Computed values

| Formula | Space group | Case | Theory | Shortest interatomic distance d(Cd–Se) at the highest stress for pairs that were neighbours before straining [Å] | Maximum Cd–Se bond length at peak stress (bonds as defined in the unstrained crystal) [Å] |
|---|---|---|---|---|---|
| CdSe | F4̄3m | pure shear stress on the (111) plane in the [11̄0] direction | r²SCAN | 2.65 | 2.71 |